[r2SCAN meta-GGA] cobalt at the Σ7 (321)[1̄11] symmetric tilt grain boundary in fcc copper, substitutional at a Cu site 3.4 Å from the GB plane, one solute per 0.96 nm² (remark: this method missed its lab check): segregation energy from a substitutional site in bulk Cu (negative if bound) = -0.01 eV
[PBEsol ΔSCF on r2SCAN+rVV10 geometries] adsorbate-free β-Si₃N₄(0001), Cl atom (in BCl2; bonded to B, and to Si of the surface) of reacted BCl3 (split into BCl2 (on N and Si) and Cl (on Si)), coverage 0.67 × 10¹⁴ cm⁻² (remark: its lab check passed, but had no case like this; the surface is metastable, as it has a lower form; other products may be lower): core-level Cl 2p3/2 binding energy (from the vacuum level of the adsorbate-free surface, calibrated to one measured line) = 206.83 eV
[rev-vdW-DF2] solid Zr(C8H16NO)4 (C8H16NO has SMILES CC(C)N=C([O-])C(C)(C)C), molecular crystal, space group Cc, 2 formula units per primitive cell (remark: this method missed its lab check on differences between like compounds; melting and decomposition are ignored; this method overstates metal-organics' vapor pressures, on average over tenfold; this functional's sublimation energies depend on the pseudopotentials): log10 of the vapor pressure in Pa (25 °C) = -9.4, log10 of the vapor pressure in Pa (200 °C) = 0.8, log10 of the vapor pressure in Pa (250 °C) = 2.5, log10 of the vapor pressure in Pa (300 °C) = 3.8, sublimation temperature at a vapor pressure of 1 Torr = 512 K
[PBEsol at r2SCAN's lattice] zinc monoxide, hydrogen in an interstitial position adjacent to lithium substituting for zinc, charge 0, C3v symmetry, local vibrational mode: the highest of 5, mainly a stretch of O-H: harmonic wavenumber = 3588 cm-1
[rev-vdW-DF2] reaction Ru(EtCp)* + O* → Ru* + cyclo[C(CH2CH3)(O)CHCHCHCH]* on Ru(10-15) (remark: this method missed its lab check; the saddle is only one stage's, and another may be higher; the barrier may be far too high, as the path may not begin at the reactant's lowest pose; DFT didn't follow the whole path): activation barrier from the separately adsorbed reactants = 2.66 eV
[r2SCAN+rVV10] bare Mo(110), reaction Si(OH)(OtBu)3 → Si(OtBu)3* + OH* (Si(OH)(OtBu)3 = tris(tert-butoxy)(hydroxy)silane), 1.12 nm² cell (remark: crowded by its periodic images): Bader charge of the reacting Mo atom at the transition state = 0.25 e, Bader charge of the reacting Si atom at the transition state = 2.18 e, Bader charge of the reacting O atom at the transition state = -1.24 e
[DFT (PBEsol)] Ta [Im-3m], randomly placed interstitial H atoms, 12.0 per 100 lattice sites: density of states at the Fermi level = 1.0 states/(eV atom)
[LAK on r2SCAN geometries] amorphous ternary oxide containing gallium and zinc in a mole ratio of 1 to 5, Zn atom (neighbours O at 1.95, 1.96 and 1.99 Å; nearest metal Zn at 2.86 Å; 1.92 Å from the defect) at an O vacancy (charge +1; the missing O was bonded to 1 Ga and 3 Zn; nearest metals Ga at 1.7 Å, Zn at 1.9 Å, Zn at 2.2 Å, Zn at 2.7 Å and Zn at 3.3 Å) (remark: a learned potential made the glass; the structure isn't a minimum in HSE06; this form is never the stable one in HSE06): net s spin on the atom (in its PAW sphere) = 0.038 electrons, net p spin on the atom (in its PAW sphere) = 0.046 electrons, net d spin on the atom (in its PAW sphere) = 0.007 electrons
[RPBE at r2SCAN's lattice] sinoite (disilicon dinitride oxide), carbon substituting for nitrogen adjacent to carbon substituting for nitrogen, charge +2, C1 symmetry, local vibrational mode: the highest of 2, shared by the defect's C and C (remark: its lab check passed, but had no case like this; the structure may be metastable in r2SCAN; may lie within the host's longitudinal optical band): harmonic wavenumber = 1261 cm-1
[r2SCAN on HSE06 geometries] α-quartz SiO2 [P3221], Al on Si's site next to F on O's site, charge -1, spin 1/2, about C1 symmetry, nucleus: Al with 3 O at 1.71 to 1.73 Å and 1 F at 1.76 Å, part of the defect, 2.97 Å from the atom with the most spin (remark: this charge is never the stable one): quadrupole coupling eQVzz/h of ²⁷Al = 7.30 MHz, net spin on the atom (in its Voronoi cell) = 0.041 electrons
[harmonic transition-state theory on RPBE//rev-vdW-DF2] reaction Ni(Me-amd)* → Ni* + Me-amd* on Ni-terminated δ-Ni2Si(100) (axes b < a < c), Me-amd: N,N'-dimethylacetamidinate: log10 of the forward rate constant in s⁻¹ (200 °C) = 10.3, log10 of the forward rate constant in s⁻¹ (300 °C) = 10.7, log10 of the forward rate constant in s⁻¹ (400 °C) = 11.1, log10 of the backward rate constant in s⁻¹ (300 °C, per site at unit coverages) = 10.7
[r2SCAN on HSE06 geometries] alpha-Al2O3 [R-3c], Zn on Al's site, charge +1, spin 1, about C3 symmetry, nucleus: Zn with 6 O at 1.93 to 2.08 Å, part of the defect, 2.08 Å from the atom with the most spin (remark: the isotropic part lacks core polarization): isotropic ⁶⁷Zn hyperfine coupling a = -48.9 MHz, axial ⁶⁷Zn hyperfine coupling b (A∥ = a + 2b) = -0.44 MHz
[PBE0-D3(BJ) on r2SCAN+rVV10 geometries] H-containing amorphous SiBCN (8 at.% H, simulated as Si₂₈B₂₄N₅₄C₈H₁₀), reaction Si-C + NH3 → Si-NH2 + H-C of one molecule with one Si-C bond, lowest identified by screening such bonds (remark: barely checked against measurements; the glass is a bond-switching model; this glass's gap and easiest reactions may be those of defects; probably about 0.2 eV too low, to judge by coupled cluster on molecules; the attacked bond doesn't fully break): transition-state energy (relative to the free gas and the empty glass) = -0.50 eV
[HSE06 hybrid DFT] indium gallium zinc oxide [P2/m], rhodium substituting for gallium, cation-ordered cell, M = 0 μB at charge +2, M = 1 μB at charge +1 (remark: from an extrapolated curve; such barriers missed their lab check, and real ones can be far lower): classical capture barrier from the configuration-coordinate curves (electron capture at charge +2) = 0.28 eV
[PBE0-D3(BJ)] gas-phase reaction Si(NEt2)4 + NH3 → Si(NH2)(NEt2)3 + HNEt2 (remark: not checked against measurements): reaction enthalpy at 298 K = -1.6 kJ/mol, reaction entropy at 298 K and 1 bar = 72 J/(mol K)
[r2SCAN-D4//PBE0-D3(BJ)] the gas-phase reaction BMe2(OiPr) → BHMe2 + Me2CO (remark: not checked against measurements): activation enthalpy at 298 K (one step) = 193.6 kJ/mol
[rev-vdW-DF2] dissociation of adsorbed ScHI₂ into adsorbed ScI₂ and H on the Al/Sc-terminated Al₃Sc(111) surface (remark: this method missed its lab check): activation barrier from the adsorbed reactant = 0.18 eV
[HSE06 (partly with r2SCAN force constants) + T-matrix and Boltzmann transport] aluminium nitride, hafnium substituting for aluminum, charge state +1, free-carrier scattering neglected, directionally averaged (remark: the same calculation in r2SCAN missed its lab check on dopants that give free carriers; the defect's scattering is probably a little low): lattice thermal conductivity at 300 K (1e17 defects/cm³) = 337 W/(m K), lattice thermal conductivity at 300 K (1e18 defects/cm³) = 314 W/(m K), lattice thermal conductivity at 300 K (1e19 defects/cm³) = 239 W/(m K), lattice thermal conductivity at 300 K (1e20 defects/cm³) = 113 W/(m K), lattice thermal conductivity at 300 K (1e21 defects/cm³) = 29.4 W/(m K)
[PBE0-D3(BJ)//ωB97X-D3(BJ)] gas-phase dissociative ionization e⁻ + ZnEt(OSiMe3) → Zn(OSiMe3)⁺ (rearranged) + C2H5 + 2 e⁻ (remark: not checked against measurements): thermochemical threshold energy at 0 K = 8.98 eV
[rev-vdW-DF2] MoHCp adsorbed on Si-terminated Mo3Si(110): shortest bond from adsorbate Mo to surface Si = 2.50 Å, shortest bond from adsorbate Mo to surface Mo = 2.72 Å, shortest bond from adsorbate H to surface Mo = 1.91 Å, longest Mo-C bond length within the adsorbate = 2.36 Å, longest C-C bond length within the adsorbate = 1.44 Å, Mo-H bond length within the adsorbate = 1.81 Å
[ωB97X-D3(BJ)] gaseous As(SiH3)2, name: bis(silyl)arsenic: As-Si distance (center to ligand) = 2.336 Å, Si-As-Si angle = 89 degrees
[r2SCAN+rVV10//rev-vdW-DF2] reaction NbH3Cp2* → NbH2Cp2* + H* on Si-terminated NbSi2(10-12) precovered with 4.9 I per nm², 2.05 nm² surface supercell (remark: the same calculation in rev-vdW-DF2 missed its lab check on clean surfaces' barriers; the surface itself rearranges; the barrier may be far too high, as the path may not begin at the reactant's lowest pose; the layer rearranges into a higher form than its reference, and a lower one may exist): activation barrier from the adsorbed reactant = 2.17 eV
[DD-r2SCAN] monoclinic hafnium(IV) oxide [P2₁/c], hydrogen in an interstitial position adjacent to tungsten substituting for hafnium, lowest-energy structure taken separately for each charge (remark: not checked against measurements): transition level above valence band (+1/0) = 3.97 eV, pressure coefficient of the transition level's height above the valence band (+1/0) = -6 meV/GPa, pressure coefficient of the transition level's depth below the conduction band (+1/0) = 14 meV/GPa
[r2SCAN meta-GGA] iridium [Fm3̄m], suspended (100)-oriented film, 0.19 nm in thickness,, 1 monolayer (remark: the relaxation wasn't fully converged; magnetic here, unlike the bulk, perhaps spuriously; functionals differ widely on its moments): largest atomic magnetic moment = 1.71 μB, net sum of the atomic magnetic moments (per 1-atom cell) = 1.71 μB
[RPBE ΔSCF on r2SCAN+rVV10 geometries] gaseous (hexafluoroacetylacetonato)(vinyltrimethylsilane)copper (Cu(hfac)(vtms)), C atom (bonded to H, C, Si and Cu), gas phase, single molecule (remark: its lab check passed, but lacked some of these elements): core-level C 1s binding energy (from the vacuum level, calibrated to one measured line) = 290.06 eV, core-level C 1s binding-energy shift (relative to C bonded to 4 H in gaseous CH4) = -0.78 eV
[ωB97M-V/SMD//B3LYP-D4 with 12 explicit outer waters and a learned potential's vibrations] aqueous conversion of [Hf(C2H3O2)(OH)4(H2O)]⁻ (octahedral, singlet, ligand bound by 1 carboxyl O) to [Hf(C2H3O2)(OH)4]⁻ (octahedral, singlet, ligand bound by 2 carboxyl O), balanced by liquid water; ligand, in any protonation state: acetate (remark: not checked against measurements; unsure by about 10 kJ/mol): standard Gibbs energy change at 25 °C = 17.0 kJ/mol
[DFT (PBEsol)] wurtzite Ga₀.₇₅Sc₀.₂₅N containing 2.08 at.% boron relative to total cations, no applied stress, one quasirandom Ga₃₅Sc₁₂BN₄₈ supercell, lowest-energy route found for polarity inversion of 48 f.u., path unconstrained (remark: not checked against measurements): switching barrier = 79.6 meV per formula unit
[r2SCAN meta-GGA] amorphous 2:1:3 indium-gallium-zinc oxide, O atom (bonded to 1 In, 1 Ga and 1 Zn; 3.70 Å from the defect) at interstitial H (charge +1; as a hydroxyl; nearest metals Ga at 2.4 Å, In at 2.6 Å, In at 2.7 Å, In at 2.8 Å and In at 3.1 Å) (remark: such values missed their lab check; a learned potential made the glass): quadrupole coupling C_Q of ¹⁷O = 4.90 MHz, field-gradient asymmetry η = 0.30
[HSE06 on r2SCAN geometries] amorphous In-Ga-Zn oxide (In:Ga:Zn = 2:1:1), O atom (bonded to 1 In, 1 Ga and 1 Zn; 3.07 Å from the defect) at an O vacancy holding one H (charge +1; as H on metal; the missing O was bonded to 1 In and 2 Ga; nearest metals Ga at 1.8 Å, In at 2.0 Å, Ga at 2.7 Å, Zn at 3.2 Å and In at 3.3 Å) (remark: such values missed their lab check; a learned potential made the glass): quadrupole coupling C_Q of ¹⁷O = 5.71 MHz
[RPBE] CaF2-type cobalt disilicide, V_{Co}-mediated Pd_{Co} diffusion, path: the lowest for long-range travel (remark: not checked against measurements): lowest principal value of the saddle's elastic dipole less the ground state's orientation average (positive if it expands the crystal) = -1.8 eV, middle principal value of the saddle's elastic dipole less the ground state's orientation average (positive if it expands the crystal) = 3.1 eV, highest principal value of the saddle's elastic dipole less the ground state's orientation average (positive if it expands the crystal) = 8.9 eV
[DFT-LDA] polar orthorhombic (Pca21) Hf0.75Zr0.25O2 with La on 12.5% of the cation sites and compensating vacancies on 3.12% of the O sites, stress-free, one quasi-random Hf21Zr7La4O62 cell (remark: not checked against measurements; uncertain, as one strain is very soft): Hill bulk modulus = 211 GPa, Hill shear modulus = 87 GPa
[r2SCAN-D4//ωB97X-D3(BJ)] the gas-phase ion-pair formation e⁻ + GeF4(OMe2) → GeF4⁻ + Me2O⁺ + e⁻ (remark: not checked against measurements): thermochemical threshold energy at 0 K = 8.41 eV